First-principles data

Crystal	Space group	System	Method	Result
Ti6Co16Si7	Fm-3m	(110) surface	r2SCAN	surface energy σ 2.36 J m-2
Cu2 O4 Si1	I41/amd	double counting: following, bands: pbesol, kelvin: 600	PBEsol+DMFT at 600 K, paramagnetic	maximum persistent local magnetic moment along one axis in the paramagnetic state (DMFT) 0.87 μB; largest DMFT instantaneous on-site magnetic moment (z component) 0.94 μB